DFT results

Within LDA, NiCuPTe2 (#36) (at the lattice parameters of PtCuPTe2) is found to have a mean density of states in a window of roughly ±0.2 eV centred on EF of 0.517 states/eV per atom.

NbNi4 (I4/m) was studied in LDA, where its mean density of states in a window of roughly ±0.2 eV centred on EF equals 1.112 states/eV per atom.

Within PBEsol, Sc5NiAg4 (#123) is found to have a volume of 18 Å3/atom.

Within MACE-MPA-0 (machine-learned potential), LaRuMnSi2 (#22) is found to have a bulk modulus B of 105 GPa.

Cr2Ga2SeS5 (#8) (FM state) was studied in HSEsol, where its calculated band gap equals 1.7 eV.

Ti6CoS2 (#189) was studied in MS2, where its mean density of states in a window of roughly ±0.2 eV centred on EF equals 0.619 states/eV per atom.

TaMoIr2Co4 (#65) (+1.5% [001] uniaxial strain) was studied in PBEsol, where its magnetic moment per atom equals 0.1 Bohr magnetons per atom.

HfCoSi (#166) was studied in PBEsol, where its elastic stiffness coefficient c33 equals 206.8 GPa, its elastic stiffness coefficient c44 equals 94.38 GPa, its Poisson's ratio from the Hill-averaged bulk and shear moduli equals 0.333, its polycrystalline longitudinal elastic wave velocity vl equals 5.055 km s⁻¹, its polycrystalline transverse sound velocity equals 2.531 km s⁻¹ and its Debye characteristic temperature from elastic data equals 336.6 K.